{"compound": "hydroxylated m-HfO2(-111) termination (per nm²: 2.3 terminal OH, 2.3 μ-OH, 2.3 H2O)", "system": "surface Hf atom (bonded to 6 O, and to Cl of the adsorbate; 2.0 Å below the adsorbate-free surface's top heavy atom) beside intact adsorbed SiMe3Cl, adsorbate coverage of 0.76 per nm²", "method": "r²SCAN on r²SCAN+rVV10 geometries", "Bader charge of Hf (ground state) [e]": 2.65, "Bader charge of Hf (with the core hole, counting its charge) [e]": 2.79}